Computed values

Within TASK, H interstitial near the m-ZrO2(001)/a-SiO2 interface (d = 0.9 Å from interface 1 into a-SiO2, bonding: 1 O (q = +1), 1 Si (q = -1)) (remark: one site in one model; a metastable level in HSE06; the H stays a proton, with its electrons on the stack's own atoms; its depth differs with its charge; the same calculation in HSE06 missed its lab check) is found to have a Fermi level above the monoclinic ZrO2 VBM at which charge states +1 and 0 have equal formation energy of 4.77 eV.